Computed values

compound, case, theory, remark, result
a free-standing (010) film of 6 cation layers cut from non-polar orthorhombic (Pbcn) Hf0.5Zr0.5O2, "indexed on a 4.9 × 5.7 × 5.2 Å cell, Hf and Zr in alternate planes, bare", r2SCAN+rVV10, not checked against measurements, "mean cation–O bond length for 2-coordinate O on the higher-vacuum-level side 2.02 Å; avg. O Bader charge (bound to 2 cations, higher-E_vac face) -1.28 e; mean cation–O bond length for 3-coordinate O on the higher-vacuum-level side 2.09 Å; avg. O Bader charge (bound to 3 cations, higher-E_vac face) -1.32 e"
"slab model of the orthorhombic Pca21 ZrO2 (101) surface (free-standing, 8 cation layers)", "polar axis c, positive face has 1 O swapped out for N and negative face gains an equal number of H⁺ per 37 Å² cell", r2SCAN+rVV10, not checked against measurements, average metal–oxygen bond distance for O bonded to 2 cations at the negatively poled surface 1.98 Å; average net Bader charge of O with 2 cation neighbors at the P− surface -1.25 e; average metal–oxygen bond distance for O bonded to 3 cations at the negatively poled surface 2.16 Å; average net Bader charge of O with 3 cation neighbors at the P− surface -1.32 e; d_avg(OH–cation) for 2-fold coordination at the negative polar surface 2.25 Å; mean Bader charge on OH bonded to 2 cations at the negative polar face -0.72 e
freestanding (211)-oriented antipolar Pbca HfO2 thin film with a thickness of 2 cation layers, "indexing cell: 10.0 × 5.2 × 5.0 Å, adsorbates: none", r2SCAN+rVV10, not checked against measurements, average metal–oxygen bond distance for surface O bonded to 2 cations 1.99 Å; average Bader charge of surface O_2c -1.26 e; average metal–oxygen bond distance for surface O bonded to 3 cations 2.15 Å; average Bader charge of surface O_3c -1.33 e; average metal–oxygen bond distance for surface O bonded to 4 cations 2.18 Å; average Bader charge of surface O_4c -1.33 e
a free-standing (101) film of 6 cation layers cut from rutile (P42/mnm) TiO2, "2×1 cell, with 1 H2O taken up on each face per 50 Å² cell", r2SCAN+rVV10, not checked against measurements, average metal–oxygen bond distance for surface O bonded to 2 cations 1.83 Å; average Bader charge of surface O_2c -1.09 e; average metal–oxygen bond distance for surface O bonded to 3 cations 2.00 Å; average Bader charge of surface O_3c -1.20 e; mean d(M–OH) for surface OH bonded to 1 cation 1.88 Å; mean net Bader charge of OH attached to 1 cation at the surface -0.59 e
isolated slab of 7 cation layers cut parallel to the (010) plane of β-Ga2O3 (space group C2/m), "indexing cell: 12.2 × 3.0 × 5.8 Å, adsorbates: none", r2SCAN+rVV10, not checked against measurements; it may have no barrier to the lower form; only metastable, ⟨M–O⟩ bond length of 2-coordinated O at the lower-vacuum-level termination 1.80 Å; average Bader charge of O bonded to 2 cations at the surface with the lower vacuum level -1.21 e; ⟨M–O⟩ bond length of 3-coordinated O at the lower-vacuum-level termination 1.93 Å; average Bader charge of O bonded to 3 cations at the surface with the lower vacuum level -1.24 e